According to HSE06, the point defect Pd_Te in α-TeO2 (1 out of 8) has a lattice parameter along the a axis of 4.953 Å, a c-axis lattice parameter of 7.118 Å, an avg. dopant–NN distance (4 neighbors) of 1.982 Å and a ΔV/V (per-atom volumes) of -5.296 %.